Simulation summary

formula; system; functional; remark; result
interstitial F at the (211) twin boundary in θ-CuAl2; most energetically favourable site, 1 impurity atom per 0.74 nm²; DFT-r2SCAN; -; "shortest F-Al distance from the solute 1.89 Å; Voronoi volume of the F solute 13.6 Å³"
interstitial F at the coincidence interface of Al3Sc(111) with two sheets of graphene; most stable site, one solute atom per 0.87 nm², matched at 3:16 surface cells, rotated by 30°, graphene strained by 1.8% and 1.8%; r2SCAN+rVV10; an idealized interface, with no sites tried inside the graphene; "shortest F-Al distance from the solute 1.80 Å; shortest F-Sc distance from the solute 2.09 Å; Bader charge of the F solute -0.94 e; Voronoi volume of the F solute 16.1 Å³"
interstitial F at the coincidence interface of Al3Sc(111) with Ru(0001); most stable site, one solute atom per 0.87 nm², matched at 3:13 surface cells, rotated by 16.1°, Ru strained by 2.7% and 2.7%; DFT-r2SCAN; an idealized interface, with no sites tried inside the Ru; "shortest F-Al distance from the solute 1.92 Å; shortest F-Sc distance from the solute 2.17 Å; Voronoi volume of the F solute 12.0 Å³"
interstitial F at the Σ5 (210)[001] symmetric tilt grain boundary in L12 Al3Sc; most stable site, one solute atom per 1.12 nm²; DFT-r2SCAN; -; "shortest F-Al distance from the solute 1.88 Å; shortest F-Sc distance from the solute 2.24 Å; Voronoi volume of the F solute 15.8 Å³"
F at the Ir/α-Al2O3 coincidence phase boundary, (111) plane of Ir against the Al-terminated (0001) plane of α-Al2O3; minimum-energy site, areal solute density 1/0.77 nm⁻², commensurate 3:1 surface cells, θ = 30°, ε(Al2O3) = -1.1%, -1.1%; DFT-r2SCAN; an idealized interface, with no sites tried inside the Al2O3; "shortest F-Al distance from the solute 1.80 Å; shortest F-Ir distance from the solute 2.23 Å; shortest F-O distance from the solute 2.36 Å; Bader charge of the F solute -0.80 e; Voronoi volume of the F solute 14.2 Å³"
interstitial F at the coincidence interface of Al3Sc(111) with Ta-terminated WC-type TaN(0001); minimum-energy site, areal solute density 1/0.87 nm⁻², commensurate 1:4 surface cells, θ = 0°, ε(TaN) = -1.6%, -1.6%; DFT-r2SCAN; an idealized interface, with no sites tried inside the TaN; "shortest F-Al distance from the solute 1.88 Å; shortest F-Sc distance from the solute 2.17 Å; Voronoi volume of the F solute 11.7 Å³"